compound & case & functional & remark & result \\
\hline
freestanding Hf0.5Zr0.5O2 membrane with (111) faces and 5 cation layers, derived from the monoclinic P21/c polymorph & layered Hf/Zr ordering, 3 adsorbed NH3 per face, 49 Å² surface cell & LDA on r2SCAN+rVV10 geometries & not checked against measurements; sensitive to the arrangement of H & magnitude of the difference between its faces' vacuum levels 0.00 eV \\
a free-standing (201) film of 8 cation layers cut from antipolar orthorhombic (Pbca) HfO2 & indexed on a 10.0 × 5.2 × 5.0 Å cell, with 6 H2O taken up on each face per 74 Å² cell & r2SCAN+rVV10 & not checked against measurements; some molecules are loosely bound and turn easily; sensitive to the arrangement of H & magnitude of the difference between its faces' vacuum levels 0.00 eV; change in ionisation energy from the bare film (from the bulk band edge, mean of both faces) 0.26 eV \\